Calculated properties

amorphous SiO2 surface bearing 4.1 OH groups per nm², bis(ethylcyclopentadienyl)ruthenium adsorbed on a full inhibitor layer of trimethoxy(propyl)silane (bound by Si(nPr)(OMe)3 + H* → SiC5H13O2* + CH4O; 2.8 per nm²), less one molecule per cell,, 1.45 nm² cell
functional: transition-state theory on r2SCAN+rVV10
remark: not checked against measurements; one patch of a glass that a learned potential made; the slab has a lower form; with estimated vibrations
Arrhenius Ea for molecular desorption at 250 °C: 0.73 eV
log10 of the pre-exponential factor for molecular desorption in s⁻¹ at 250 °C: 18.2
log10 of the rate coefficient for molecular desorption in s⁻¹ at 150 °C: 9.5
log10 of the rate coefficient for molecular desorption in s⁻¹ at 250 °C: 11.2
log10 of the rate coefficient for molecular desorption in s⁻¹ at 350 °C: 12.3

amorphous Al2O3 surface bearing 7.2 OH groups per nm², Mo(CO)6 adsorbed on a full inhibitor layer of HCOOH (bound by HCOOH + OH* → CHO2* + H2O; 4.5 per nm²), 1.11 nm² cell
functional: transition-state theory on HSE06-D3(BJ)//r2SCAN+rVV10
remark: not checked against measurements; one patch of a glass that a learned potential made; the slab has a lower form; with estimated vibrations
Arrhenius Ea for molecular desorption at 250 °C: 0.54 eV
log10 of the rate coefficient for molecular desorption in s⁻¹ at 150 °C: 10.0
log10 of the rate coefficient for molecular desorption in s⁻¹ at 250 °C: 11.3
log10 of the rate coefficient for molecular desorption in s⁻¹ at 350 °C: 12.1

amorphous Si3N4 with 4.3×10¹⁴ cm⁻² NH2 and 4.3×10¹⁴ cm⁻² NH, HfCl4 adsorbed on a full inhibitor layer of butanoic acid (bound by nPrCOOH + NH2* → C4H7O2* + NH3; 4.3 per nm²), 1.16 nm² cell
functional: transition-state theory on ωB97M-V//r2SCAN+rVV10
remark: not checked against measurements; one patch of a glass that a learned potential made; the slab has a lower form; with estimated vibrations
Arrhenius Ea for molecular desorption at 250 °C: 1.42 eV
log10 of the rate coefficient for molecular desorption in s⁻¹ at 150 °C: 1.9
log10 of the rate coefficient for molecular desorption in s⁻¹ at 250 °C: 5.1
log10 of the rate coefficient for molecular desorption in s⁻¹ at 350 °C: 7.3

W (110), bare, tetrakis(tert-butoxo)hafnium adsorbed on a full inhibitor layer of ethanol (bound by EtOH → C2H5O* + ½ H2; 6.7 per nm²), less one molecule per cell,, 1.48 nm² cell
functional: transition-state theory on r2SCAN+rVV10
remark: not checked against measurements; the reference layer relaxed to a lower form; with estimated vibrations
Arrhenius Ea for molecular desorption at 250 °C: 0.82 eV
log10 of the pre-exponential factor for molecular desorption in s⁻¹ at 250 °C: 20.8
log10 of the rate coefficient for molecular desorption in s⁻¹ at 150 °C: 11.0
log10 of the rate coefficient for molecular desorption in s⁻¹ at 250 °C: 12.9

bare Cu(111), bis(cyclopentadienyl)dimethylhafnium adsorbed, 0.88 nm² cell
functional: transition-state theory on optB88-vdW//r2SCAN+rVV10
remark: not checked against measurements
Arrhenius Ea for molecular desorption at 250 °C: 0.79 eV
log10 of the rate coefficient for molecular desorption in s⁻¹ at 150 °C: 7.8
log10 of the rate coefficient for molecular desorption in s⁻¹ at 250 °C: 9.7
log10 of the rate coefficient for molecular desorption in s⁻¹ at 350 °C: 10.9
log10 of the rate coefficient for molecular desorption in s⁻¹ at 450 °C: 11.7

Mo (110), bare, RuO4 adsorbed, 1.12 nm² cell
functional: transition-state theory on r2SCAN+rVV10
Arrhenius Ea for molecular desorption at 250 °C: 8.84 eV
log10 of the pre-exponential factor for molecular desorption in s⁻¹ at 250 °C: 17.6
log10 of the rate coefficient for molecular desorption in s⁻¹ at 150 °C: -87.8
log10 of the rate coefficient for molecular desorption in s⁻¹ at 250 °C: -67.6
log10 of the rate coefficient for molecular desorption in s⁻¹ at 350 °C: -54.0
log10 of the rate coefficient for molecular desorption in s⁻¹ at 450 °C: -44.1

bare Ru(0001), bis(ethylcyclopentadienyl)ruthenium adsorbed on a full inhibitor layer of pyridine (bound by pyridine → pyridine*; 2.5 per nm²), less one molecule per cell,, 1.57 nm² cell
functional: transition-state theory on r2SCAN+rVV10
remark: not checked against measurements; with estimated vibrations
Arrhenius Ea for molecular desorption at 250 °C: 1.15 eV
log10 of the pre-exponential factor for molecular desorption in s⁻¹ at 250 °C: 18.2
log10 of the rate coefficient for molecular desorption in s⁻¹ at 150 °C: 4.5
log10 of the rate coefficient for molecular desorption in s⁻¹ at 250 °C: 7.1
log10 of the rate coefficient for molecular desorption in s⁻¹ at 350 °C: 8.9

Pt (111), bare, MoO2Cl2 adsorbed on a full inhibitor layer of aniline (bound by aniline → aniline*; 1.8 per nm²), 1.67 nm² cell
functional: transition-state theory on optB88-vdW//r2SCAN+rVV10
remark: not checked against measurements; with estimated vibrations
Arrhenius Ea for molecular desorption at 400 °C: 1.20 eV
log10 of the rate coefficient for molecular desorption in s⁻¹ at 250 °C: 5.8
log10 of the rate coefficient for molecular desorption in s⁻¹ at 400 °C: 8.4
log10 of the rate coefficient for molecular desorption in s⁻¹ at 550 °C: 10.0

Si(100)-(2×1), with one H on each dimer atom, HfCl4 adsorbed on a full inhibitor layer of butylphosphonic acid (bound by BuPO3H2 + H* → PC4H10O3* + H2; 5.1 per nm²), less one molecule per cell,, 1.18 nm² cell
functional: transition-state theory on ωB97M-V//r2SCAN+rVV10
remark: not checked against measurements; with estimated vibrations
Arrhenius Ea for molecular desorption at 250 °C: 1.32 eV
log10 of the rate coefficient for molecular desorption in s⁻¹ at 150 °C: 1.6
log10 of the rate coefficient for molecular desorption in s⁻¹ at 250 °C: 4.6
log10 of the rate coefficient for molecular desorption in s⁻¹ at 350 °C: 6.7

clean TiN(100) surface, bis(cyclopentadienyl)dihydridomolybdenum adsorbed on a full inhibitor layer of bis(dimethylamino)dimethylsilane (bound by SiMe2(NMe2)2 → SiC4H12N* + C2H6N*; 1.1 per nm²), 1.78 nm² cell
functional: transition-state theory on rev-vdW-DF2//r2SCAN+rVV10
remark: not checked against measurements; its electronic state is in doubt; with estimated vibrations
Arrhenius Ea for molecular desorption at 250 °C: 0.48 eV
log10 of the rate coefficient for molecular desorption in s⁻¹ at 150 °C: 11.3
log10 of the rate coefficient for molecular desorption in s⁻¹ at 250 °C: 12.4

model Ru native oxide: disordered RuO2 overlayer on Ru(0001), 3.8 OH per nm², bis(dimethylamino)dimethylsilane adsorbed, 1.57 nm² cell
functional: transition-state theory on r2SCAN+rVV10
remark: not checked against measurements; includes a change of the surface's moments; includes a rearrangement of the surface; one patch of a glass that a learned potential made
Arrhenius Ea for molecular desorption at 250 °C: 1.48 eV
log10 of the pre-exponential factor for molecular desorption in s⁻¹ at 250 °C: 20.2
log10 of the rate coefficient for molecular desorption in s⁻¹ at 150 °C: 2.5
log10 of the rate coefficient for molecular desorption in s⁻¹ at 250 °C: 5.9
log10 of the rate coefficient for molecular desorption in s⁻¹ at 350 °C: 8.2
log10 of the rate coefficient for molecular desorption in s⁻¹ at 450 °C: 9.8

hydroxylated m-ZrO2(-111) with 4.5 bridging OH/nm², HfCl4 adsorbed on a full inhibitor layer of bis(dimethylamino)dimethylsilane (bound by SiMe2(NMe2)2 + H* → SiC4H12N* + C2H7N; 2.3 per nm²), less one molecule per cell,, 1.33 nm² cell
functional: transition-state theory on rev-vdW-DF2//r2SCAN+rVV10
remark: not checked against measurements; with estimated vibrations
Arrhenius Ea for molecular desorption at 250 °C: 2.64 eV
log10 of the rate coefficient for molecular desorption in s⁻¹ at 150 °C: -14.1
log10 of the rate coefficient for molecular desorption in s⁻¹ at 250 °C: -8.1
log10 of the rate coefficient for molecular desorption in s⁻¹ at 350 °C: -4.1

amorphous HfO2 surface bearing 6.7 OH groups per nm², tetrakis(dimethylamido)hafnium adsorbed on a full inhibitor layer of (diethylamino)trimethylsilane (bound by SiMe3(NEt2) + H* → SiC3H9* + C4H11N; 2.5 per nm²), 1.19 nm² cell
functional: transition-state theory on HSE06-D3(BJ)//r2SCAN+rVV10
remark: not checked against measurements; one patch of a glass that a learned potential made; with estimated vibrations
Arrhenius Ea for molecular desorption at 250 °C: 0.89 eV
log10 of the rate coefficient for molecular desorption in s⁻¹ at 150 °C: 8.4
log10 of the rate coefficient for molecular desorption in s⁻¹ at 250 °C: 10.5
log10 of the rate coefficient for molecular desorption in s⁻¹ at 350 °C: 11.8

clean (001) surface of C54-TiSi2, MoCl5 adsorbed on a full inhibitor layer of trimethoxy(propyl)silane (bound by Si(nPr)(OMe)3 → SiC5H13O2* + CH3O*; 1.3 per nm²), less one molecule per cell,, 1.57 nm² cell
functional: transition-state theory on rev-vdW-DF2//r2SCAN+rVV10
remark: not checked against measurements; the slab has a lower form; with estimated vibrations
Arrhenius Ea for molecular desorption at 400 °C: 7.41 eV
log10 of the rate coefficient for molecular desorption in s⁻¹ at 250 °C: -52.1
log10 of the rate coefficient for molecular desorption in s⁻¹ at 400 °C: -36.1
log10 of the rate coefficient for molecular desorption in s⁻¹ at 550 °C: -26.0